Computed values

We ran RPBE//rev-vdW-DF2 on the surface reaction cyclo[C(CH₂CH₃)CH₂CH₂CH₂CH₂](ads) → cyclo[C(CH₂CH₃)CH₂CH₂CH₂CH](ads) + H(ads) on Rh(211) and found that its E_a from the adsorbed reactant is 0.06 eV.
When the gas-phase dissociative ionization e⁻ + Ga(acac)3 → Ga(acac)2⁺ + acac + 2 e⁻ (acac: acetylacetonato) is calculated with r2SCAN-D4//ωB97X-D3(BJ) (remark: not checked against measurements), the thermodynamic energy threshold E_thr at 0 K is 8.75 eV.
We ran rev-vdW-DF2 on the band of the O-H stretch of hydrogen-bonded OH bonded to two Hf (the lower in wavenumber of 2 such; one mode per cell) on amorphous HfO₂ with a surface OH density of 6.7 nm⁻² (cell area 1.2 nm²) (remark: such values missed their lab check in r2SCAN+rVV10; one small patch, and a learned potential made the glass) and found that its harmonic vibrational wavenumber ν̃ is 2505 cm⁻¹.
We ran DFT (r2SCAN) on substitutional N on the O site (N_O) in β-Ga₂O₃ [C2/m, No. 12] (3-coordinate O site, mean O–Ga bond length 1.91 Å, spin-only moments 1 μB (charge +4) and 0 μB (charge +3)) (remark: it has rearranged away from the named sites; the same atoms are lower as another defect; one charge is never the lowest (negative U); the spin is unsure; this method missed its lab check) and found that its ε(3+/4+) − E_v is 0.19 eV and its E_c − ε(3+/4+) is 2.83 eV.
We ran DD-r2SCAN on substitutional Co on the B site (Co_B) in zinc-blende BAs (overall spin moment 2 μB when the defect charge is 0, 3 μB when it is -1) (remark: from an extrapolated curve; such barriers missed their lab check, and real ones can be far lower) and found that its hole capture barrier E_b (classical, CCD, initial charge state q = -1) is 0.47 eV.
We ran hybrid DFT (HSE06) on T2-phase Ta₅GeB₂ (crystal structure from r2SCAN) and found that its areal ballistic conductance for transport normal to the (001) plane is 0.363 ×10¹⁵ S/m², its areal ballistic conductance for transport normal to the (100) plane is 0.406 ×10¹⁵ S/m², its areal ballistic conductance for transport normal to the (110) plane is 0.396 ×10¹⁵ S/m², its areal ballistic conductance for transport normal to the (101) plane is 0.395 ×10¹⁵ S/m² and its areal ballistic conductance for transport normal to the (111) plane is 0.394 ×10¹⁵ S/m².
We ran RPBE on r2SCAN geometries on vacancy-mediated migration of W in NbN [P6̄m2, No. 187] (Nb sublattice, paired with V_Nb, rich limits at the elemental references or the onset of spontaneous vacancy formation, other compounds not considered) (remark: the same calculation in r2SCAN missed its lab check; diffusion in real samples may be far faster) and found that its Nb-rich activation energy for diffusion via equilibrium vacancies is 6.08 eV and its N-rich activation energy for diffusion via equilibrium vacancies is 4.17 eV.
We ran hybrid DFT (HSE06) on substitutional B on the Ge site (B_Ge) in zinc-blende GeSi (ordered structure, -1 charge state) and found that its onsite force constant Φ_ii of the boron atom along any direction is 13.0 eV/Å².
When a surface W atom (bonded to 10 W, and to O of the adsorbate; level with the adsorbate-free surface's top heavy atom; one of 2 alike) beside reacted MoOCl4 (split into Cl2Mo (on W), O (on W) and 2 × Cl (on W)) on bare W(110) surface (adsorbed at an areal density of 0.88/nm²) is calculated with PBEsol ΔSCF on r2SCAN+rVV10 geometries (remark: its lab check passed, but had no case like this; other products may be lower), the BE(W 4f7/2) relative to the Fermi edge with single-line experimental calibration is 31.41 eV and the XPS chemical shift of W 4f7/2 from the substrate component is 0.02 eV.
We ran hybrid DFT (HSE06) on θ-CuGa2 [P4/mmm] (remark: not checked against measurements) and found that its areal ballistic conductance for transport normal to the (001) plane is 0.604 ×10¹⁵ S/m², its areal ballistic conductance for transport normal to the (100) plane is 0.779 ×10¹⁵ S/m², its areal ballistic conductance for transport normal to the (110) plane is 0.811 ×10¹⁵ S/m², its areal ballistic conductance for transport normal to the (101) plane is 0.750 ×10¹⁵ S/m², its areal ballistic conductance for transport normal to the (111) plane is 0.802 ×10¹⁵ S/m² and its average Sharvin conductance per unit area over all plane orientations is 0.745 ×10¹⁵ S/m².
When the reactant complex of the gas-phase insertion MoH2Cp2 + SiH2 → MoH(SiH3)Cp2 (total electron spin 0) is calculated with PBE0-D3(BJ)//ωB97X-D3(BJ) (remark: not checked against measurements), the 298 K enthalpy referenced to the isolated reactants is -116.9 kJ mol⁻¹.
We ran RPBE//rev-vdW-DF2 on the reaction Ru(dmbd)(CO)3* → Ru(CH3C(CH2)C(CH2)CH2)(CO)3* + H* on Ru/Si-terminated CsCl-type RuSi(110) (dmbd: 2,3-dimethylbutadiene) (remark: the reactant is unbound in this method, so this means little) and found that its E_a from the adsorbed reactant is 1.14 eV.